Calculated properties

With r2SCAN on HSE06 geometries, we obtain for a Cd-for-Si substitution in low quartz (silica) (charge +2, spin 2, about C2 symmetry, nucleus: Si with 4 O at 1.58 to 1.68 Å, 1.68 Å from the atom with the most spin, mean of 4 alike) (remark: a lower, rearranged state exists; the ground state is unsure) a net spin on the atom (in its Voronoi cell) of -0.016 electrons. With B3LYP-D4/C-PCM, we obtain for the second transition state in the aqueous cleavage of the Si-O bond of SiF-O at a corner of the prism Si6O9, on the edge between its two triangles, whose other corners bear H (a cluster model of SiO2) by water (3 further explicit waters, in pure water, associative path; at this point: H transfer) a Si-O distance (bond to the leaving group) of 1.655 Å and a magnitude of the imaginary frequency of 74 cm-1. With HSE06, we obtain for a Mg-for-Hf substitution adjacent to a Ta-for-Hf substitution in ordered Hf0.5Zr0.5O2 [Pc, No. 7] (polar orthorhombic phase, Hf and Zr in alternate (001) planes, charge -2, spin 1/2, about C1 symmetry, nucleus: O with 1 Ta at 2.01 Å and 2 Zr at 2.07 to 2.15 Å, 2.01 Å from the atom with the most spin) an isotropic ¹⁷O hyperfine coupling a of 3.09 MHz, an axial ¹⁷O hyperfine coupling b (A∥ = a + 2b) of -2.62 MHz, a net spin on the atom (in its Voronoi cell) of 0.023 electrons and a net p spin on the atom (in its PAW sphere) of -0.001 electrons. With optB86b-vdW on r2SCAN geometries, we obtain for Cr diffusion by exchange with a vacancy in diniobium nitride [P-31m, No. 162] (substitutional on the Nb site, paired with V_Nb) a magnetic moment of Cr (in the lowest state) of 1.37 μB. With r²SCAN, we obtain for an O atom (bonded to 3 In and 1 Zn; 3.85 Å from the defect) at interstitial H (charge -1; as H on metal; nearest metals In at 1.8 Å, In at 2.2 Å, In at 2.8 Å, In at 3.0 Å and In at 3.3 Å) in amorphous indium zinc oxide with an atomic In:Zn ratio of 5:1 (remark: such values missed their lab check; a learned potential made the glass; the structure isn't a minimum in HSE06; usually not the lowest form at this charge) a quadrupole coupling C_Q of ¹⁷O of 1.68 MHz and a field-gradient asymmetry η of 0.62. With HSE06, we obtain for a Si-for-Al substitution adjacent to a Ti-for-Al substitution in w-aluminum nitride (charge 0, spin 1, about C1 symmetry, nucleus: N with 3 Al at 1.84 to 1.85 Å and 1 Ti at 2.18 Å, 2.18 Å from the atom with the most spin) an isotropic ¹⁴N hyperfine coupling a of -2.48 MHz, an axial ¹⁴N hyperfine coupling b (A∥ = a + 2b) of 0.25 MHz, a quadrupole coupling eQVzz/h of ¹⁴N of -0.28 MHz, a field-gradient asymmetry η of 0.56, a net spin on the atom (in its Voronoi cell) of 0.039 electrons and a net s spin on the atom (in its PAW sphere) of -0.002 electrons. With harmonic transition-state theory on optB88-vdW//rev-vdW-DF2, we obtain for the reaction HfCp2NCl* → HfCp2Cl* + N* on Hf/N-terminated HfN(100) (remark: the same calculation in rev-vdW-DF2 missed its lab check on barriers; only an estimate, as no saddle converged) a log10 of the forward rate constant in s⁻¹ (200 °C) of -15.7, a log10 of the forward rate constant in s⁻¹ (300 °C) of -11.0, a log10 of the forward rate constant in s⁻¹ (400 °C) of -7.7 and a log10 of the backward rate constant in s⁻¹ (300 °C, per site at unit coverages) of 4.4. With binary-encounter-Bethe (BEB) theory on G0W0 levels//ωB97X-D3(BJ), we obtain for gaseous [NbF5]2 (name: niobium pentafluoride dimer) (remark: not checked against measurements) an electron-impact ionization rate coefficient (Maxwellian electrons, kT = 2 eV) of 3.3e-17 m³/s, an electron-impact ionization rate coefficient (Maxwellian electrons, kT = 3 eV) of 6.6e-16 m³/s, an electron-impact ionization rate coefficient (Maxwellian electrons, kT = 5 eV) of 8.5e-15 m³/s and an electron-impact ionization rate coefficient (Maxwellian electrons, kT = 10 eV) of 7.2e-14 m³/s.